DFT results

Within HSEsol, FeCo3B2 in Fmm2 is found to have a magnetic moment per atom of 1.2 μB/atom.
lanthanum chromium molybdenum oxide (La2CrMoO8) in C2 (+1% axial strain in the [001] direction) was studied in PBEsol, where its magnetic moment per atom equals 0.2 μB/atom.
MnPtNi4 in Cmmm (+0.75% uniaxial strain along [100]) was studied in HSE06, where its magnetic moment per atom equals 1.3 μB/atom.
iron cobalt antimonide (FeCo2Sb) in I4/mmm was studied in PBEsol, where its magnetic moment per atom equals 1.1 μB/atom.
Within LDA, 1T-vanadium disulfide is found to have a magnetic moment per atom of 0.0 μB/atom.
nickel(II) orthosilicate spinel ((110)-plane biaxial strain: -0.8%) was studied in r2SCAN+rVV10, where its magnetic moment per atom equals 0.6 μB/atom.
Within r2SCAN+rVV10, RuSF in P3m1 is found to have a magnetic moment per atom of 0.3 μB/atom.
MnAu3S4 in I-42m was studied in WC, where its magnetic moment per atom equals 0.3 μB/atom.
potassium samarium telluride (KSmTe2) in R-3m was studied in r²SCAN, where its magnetic moment per atom equals 1.3 μB/atom.
VCr3SeS5 in P1 was studied in PBEsol (remark: not the ground state), where its magnetic moment per atom equals 1.0 μB/atom.
the Fe-Pt compound Fe4Pt5 in I4/mmm was studied in PBEsol, where its magnetic moment per atom equals 1.4 μB/atom.
Within r2SCAN+D3(BJ), ReVS3Te in P3m1 is found to have a magnetic moment per atom of 0.2 μB/atom.